DFT (r2SCAN) run on NbMo3WAl (Cm) finished: volume = 16.0 Å³ per atom
DFT (r2SCAN) run on Sr4Po3S (Pm-3m) finished: volume = 37.4 Å³ per atom
DFT (r2SCAN) run on Cu3Ag (C2/m) finished: volume = 13.0 Å³ per atom
PET-OMat-S (machine-learned potential) run on ordered In0.6Ga0.4Te0.6Se0.4 (I4/mmm) finished: volume = 27.3 Å³ per atom
r²SCAN+D3(BJ) run on ordered Ga2S1.5Te1.5 (Cm) finished: volume = 25.3 Å³ per atom
DFT-PBEsol run on Ti6ZnSn (P4/mmm) finished: volume = 16.4 Å³ per atom
DFT-PBEsol run on BaAgF6 (R-3m) finished: volume = 14.5 Å³ per atom
SG4 run on Al2AsN (Cm) finished: volume = 15.3 Å³ per atom